{"compound": "Si46N32C26H28 model of a-SiCN:H at 21 at% H", "system": "reaction Si-N + HCl → Si-Cl + H-N of one molecule with one Si-N bond, at one 1.71 Å bond picked for a low transition state and as typical, with the attacked Si bonded to 1 H and 3 N, and the leaving N to 1 H and 2 Si at angles of 92° and 131° to the bond", "method": "PBE0-D3(BJ) on r2SCAN+rVV10 geometries", "remark": "the glass is a bond-switching model; this glass's gap and easiest reactions may be those of defects; the highest of 2 saddles; the attacked bond doesn't fully break", "computed Γ-point band gap of the cell at the transition state [eV]": 3.31}
{"compound": "La2Si2O7 (amorphous)", "system": "reaction Si-O + H2S → Si-SH + H-O of one molecule with one Si-O bond, one reaction site chosen for a low transition state: 1.65 Å bond, attacked Si 4-fold coordinated by O, leaving O linked to 1 Si and 2 La, making angles of 96° and 108° with the bond", "method": "PBE0-D3(BJ) on r2SCAN+rVV10 geometries", "remark": "a learned potential made the glass; the molecule falls apart with no barrier; the attacked bond doesn't fully break", "computed cell bandgap at the Γ point after the reaction [eV]": 5.91}
{"compound": "Na2Si2O5 (amorphous)", "system": "reaction Si-O + HF → Si-F + H-O of one molecule with one Si-O bond, at one 1.58 Å bond picked for a low product, with the attacked Si bonded to 4 O, and the leaving O to 1 Si and 3 Na at angles of 98°, 104° and 114° to the bond", "method": "PBE0-D3(BJ) on r2SCAN+rVV10 geometries", "remark": "a learned potential made the glass", "computed band gap Eg at Γ of the pristine host (no molecule present) [eV]": 6.20}
{"compound": "HfO2 (amorphous)", "system": "reaction Hf-O + H2S → Hf-SH + H-O of one molecule with one Hf-O bond, for cleavage of one 2.08 Å bond chosen for its low transition- and final-state energies, with attack on Hf bound to 6 O and the leaving O bridging 3 Hf at 106° and 147° to the cleaved bond", "method": "PBE0-D3(BJ) on r2SCAN+rVV10 geometries", "remark": "a learned potential made the glass; the attacked bond doesn't fully break", "computed cell bandgap at the Γ point after the reaction [eV]": 5.89}
{"compound": "SiBCN (amorphous, 8 at% H, model formula Si28B24N54C8H10)", "system": "reaction Si-C + CH3OH → Si-OCH3 + H-C of one molecule with one Si-C bond, at one 1.77 Å bond picked for a low product, with the attacked Si bonded to 2 N and 1 C, and the leaving C to 1 B and 2 Si at angles of 110° and 117° to the bond", "method": "PBE0-D3(BJ) on r2SCAN+rVV10 geometries", "remark": "the glass is a bond-switching model; this glass's gap and easiest reactions may be those of defects", "computed band gap Eg at Γ of the pristine host (no molecule present) [eV]": 4.09}
{"compound": "amorphous SiO2 with one OH group per six Si atoms (Si36O75H6 model)", "system": "reaction Si-O + CH3OH → Si-OCH3 + H-O of one molecule with one Si-O bond, attack at the Si of one SiO4 unit, 1.61 Å bond taken as typical, leaving O shared by 2 Si with a bridging angle of 156°", "method": "r2SCAN+rVV10", "remark": "the glass is a bond-switching model", "computed band gap Eg at Γ of the pristine host (no molecule present) [eV]": 6.12, "computed cell bandgap at the Γ point with the molecule adjacent, prior to reaction [eV]": 5.33, "computed Γ-point band gap of the cell at the transition state [eV]": 5.92, "computed cell bandgap at the Γ point after the reaction [eV]": 5.94}